{"formula": "In2Ga2AlN5", "sg": "Cm", "xc": "PET-OMat-S+D3(BJ) (machine-learned potential)", "Hill shear modulus [GPa]": 83.16, "Young's modulus (Voigt–Reuss–Hill average) [GPa]": 211.9, "polycrystalline Poisson's ratio ν (Hill average)": 0.274, "empirical-model Hv [GPa]": 12.56}